First-principles data

When FeLaO3 (R-3c, No. 167) (parallel spins) is calculated with DFT-r2SCAN, the electronic density of states near the Fermi level (within about 0.4 eV) is 0.210 states/eV per atom, the electron spin polarization in an energy window around E_F is -28.73 % and the maximum site-projected spin moment is 4.096 Bohr magnetons. Measurements on FeLaO3 (Pnma) find an ordered moment of 4.6 μB (for Fe).
We ran SevenNet-l3i5 (machine-learned potential) on CsSbV (P4/nmm, No. 129) (remark: without LO-TO splitting) and found that its ω_max(Γ) is 193 cm-1.